Calculated properties

AgH3C5O3S (P-1), at a temperature of 300 K
functional: DFT-r2SCAN
Γ_4ph as a percentage of Γ_total for heat-carrying phonons: 20
coherences' conductivity κC as a percentage of total lattice thermal conductivity: 21

Cs3(B12H12)I (R-3m), at a temperature of 300 K
functional: DFT-r2SCAN
Γ_4ph as a percentage of Γ_total for heat-carrying phonons: 24
coherences' conductivity κC as a percentage of total lattice thermal conductivity: 39

KLiPO3F·H2O (P21/c), at a temperature of 300 K
functional: DFT-r2SCAN
Γ_4ph as a percentage of Γ_total for heat-carrying phonons: 13
coherences' conductivity κC as a percentage of total lattice thermal conductivity: 36

silver(II) disulfate (AgS2O7) (P-1), at a temperature of 300 K
functional: DFT-r2SCAN
Γ_4ph as a percentage of Γ_total for heat-carrying phonons: 13
coherences' conductivity κC as a percentage of total lattice thermal conductivity: 20

CaCoSi4O10 (Ccce), at a temperature of 300 K
functional: r2SCAN+U
Γ_4ph as a percentage of Γ_total for heat-carrying phonons: 15
coherences' conductivity κC as a percentage of total lattice thermal conductivity: 46

calcite calcium carbonate, at a temperature of 300 K
functional: DFT-r2SCAN
Γ_4ph as a percentage of Γ_total for heat-carrying phonons: 17
coherences' conductivity κC as a percentage of total lattice thermal conductivity: 12

K2Ni(CO3)2·4H2O (P21/c), at a temperature of 300 K
functional: r2SCAN+U+rVV10
Γ_4ph as a percentage of Γ_total for heat-carrying phonons: 10
coherences' conductivity κC as a percentage of total lattice thermal conductivity: 36

germanium nitride (Ge3N4) (I-43d), at a temperature of 600 K
functional: DFT-r2SCAN
Γ_4ph as a percentage of Γ_total for heat-carrying phonons: 7
coherences' conductivity κC as a percentage of total lattice thermal conductivity: 2

Ce2(CN2)N2 (P-3m1), at a temperature of 300 K
functional: DFT-r2SCAN
Γ_4ph as a percentage of Γ_total for heat-carrying phonons: 7

CrVMoO7 (P-1), at a temperature of 300 K
functional: r2SCAN+U
Γ_4ph as a percentage of Γ_total for heat-carrying phonons: 11
coherences' conductivity κC as a percentage of total lattice thermal conductivity: 12

Cu2WO4 (P-1), at a temperature of 300 K
functional: DFT-r2SCAN
Γ_4ph as a percentage of Γ_total for heat-carrying phonons: 13

α-quartz-type beryllium fluoride, at a temperature of 300 K
functional: DFT-r2SCAN
Γ_4ph as a percentage of Γ_total for heat-carrying phonons: 8
coherences' conductivity κC as a percentage of total lattice thermal conductivity: 10

MnVP2O7 (C2), at a temperature of 300 K
functional: r2SCAN+U
Γ_4ph as a percentage of Γ_total for heat-carrying phonons: 34

Cs2UO2Cl4 (C2/m), at 300 K
functional: r2SCAN+rVV10
Γ_4ph as a percentage of Γ_total for heat-carrying phonons: 13
coherences' conductivity κC as a percentage of total lattice thermal conductivity: 16

InPO4·2H2O (P21/c), at a temperature of 300 K
functional: DFT-r2SCAN
Γ_4ph as a percentage of Γ_total for heat-carrying phonons: 12
coherences' conductivity κC as a percentage of total lattice thermal conductivity: 17

Ca6Co(CN2)2N3 (P21212), at a temperature of 300 K
functional: DFT-r2SCAN
Γ_4ph as a percentage of Γ_total for heat-carrying phonons: 6
coherences' conductivity κC as a percentage of total lattice thermal conductivity: 14

Ba2MgB6O12 (R-3), at a temperature of 600 K
functional: DFT-r2SCAN
Γ_4ph as a percentage of Γ_total for heat-carrying phonons: 11
coherences' conductivity κC as a percentage of total lattice thermal conductivity: 21

Cr(BF4)2 (C2/c), at a temperature of 300 K
functional: r2SCAN+U
Γ_4ph as a percentage of Γ_total for heat-carrying phonons: 14
coherences' conductivity κC as a percentage of total lattice thermal conductivity: 34

sulfospurrite (calcium sulfosilicate), at a temperature of 300 K
functional: DFT-r2SCAN
Γ_4ph as a percentage of Γ_total for heat-carrying phonons: 24
coherences' conductivity κC as a percentage of total lattice thermal conductivity: 49

RbZn(HSeO3)2Cl (P2/c), at a temperature of 300 K
functional: DFT-r2SCAN
Γ_4ph as a percentage of Γ_total for heat-carrying phonons: 9
coherences' conductivity κC as a percentage of total lattice thermal conductivity: 21

YBO2Te (Cmc21), at 300 K
functional: DFT-r2SCAN
Γ_4ph as a percentage of Γ_total for heat-carrying phonons: 9
coherences' conductivity κC as a percentage of total lattice thermal conductivity: 2

LiAlB2O5 (C2/c), at a temperature of 300 K
functional: DFT-r2SCAN
Γ_4ph as a percentage of Γ_total for heat-carrying phonons: 8
coherences' conductivity κC as a percentage of total lattice thermal conductivity: 18

SrNi2(AsO4)2 (R-3), at a temperature of 300 K
functional: r2SCAN+U
Γ_4ph as a percentage of Γ_total for heat-carrying phonons: 21

FeVMoO7 (P-1), at a temperature of 300 K
functional: r2SCAN+U
Γ_4ph as a percentage of Γ_total for heat-carrying phonons: 16
coherences' conductivity κC as a percentage of total lattice thermal conductivity: 25

CaB4O6F2 (P-1), at a temperature of 300 K
functional: DFT-r2SCAN
Γ_4ph as a percentage of Γ_total for heat-carrying phonons: 11
coherences' conductivity κC as a percentage of total lattice thermal conductivity: 16

sodium bifluoride (NaHF2) (Pnnm), at a temperature of 300 K
functional: DFT-r2SCAN
Γ_4ph as a percentage of Γ_total for heat-carrying phonons: 22

CsPbPO4 (Pnma), at 300 K
functional: DFT-r2SCAN
Γ_4ph as a percentage of Γ_total for heat-carrying phonons: 18
coherences' conductivity κC as a percentage of total lattice thermal conductivity: 29

cesium triborate (CsB3O5) (P212121), at a temperature of 300 K
functional: DFT-r2SCAN
Γ_4ph as a percentage of Γ_total for heat-carrying phonons: 5
coherences' conductivity κC as a percentage of total lattice thermal conductivity: 21

ziesite (copper pyrovanadate), at a temperature of 300 K
functional: DFT-r2SCAN
Γ_4ph as a percentage of Γ_total for heat-carrying phonons: 15
coherences' conductivity κC as a percentage of total lattice thermal conductivity: 20

barium carbonate (BaCO3) (R3m), at a temperature of 300 K
functional: DFT-r2SCAN
Γ_4ph as a percentage of Γ_total for heat-carrying phonons: 11
coherences' conductivity κC as a percentage of total lattice thermal conductivity: 3

strontium sulfate (SrSO4) (P6422), at a temperature of 600 K
functional: DFT-r2SCAN
Γ_4ph as a percentage of Γ_total for heat-carrying phonons: 16
coherences' conductivity κC as a percentage of total lattice thermal conductivity: 23

KAgP2O6 (P21/c), at a temperature of 300 K
functional: DFT-r2SCAN
Γ_4ph as a percentage of Γ_total for heat-carrying phonons: 10
coherences' conductivity κC as a percentage of total lattice thermal conductivity: 37